Calculated properties

compound  symmetry  system  theory  remark  VBM depth below vacuum [eV]
AsP  P21/m  sheet, 4 layers  r2SCAN+D3(BJ)  -  4.9
orthorhombic Ga2InN2As  Imm2, orthorhombic  (100) slab, 5.2-Å-thick slab  HSE06  -  4.7
AsP5  -  neutral phosphorus vacancy (site 4 of 5) in a sheet, supercell of 30 atoms  r2SCAN  doubtful  5.4
tetragonal Cd4AsSe2I  I-42m, tetragonal  (100) slab, 9.3-Å-thick slab  HSE06  -  5.5
monoclinic PtZrSe4  C2/m, monoclinic  sheet, 1L  EV93  -  4.9
CuLi5O4  -  (100) film, about 10 Å thick, orientation given in the ordered crystal's axes, with potassium in place of the outermost lithium  PBEsol  -  1.3
KHS  R3m  (11-20) surface, 7.4 Å film  LDA  -  5.0
PdPS  P213  (001) surface, 11.6 Å film  r2SCAN  -  5.2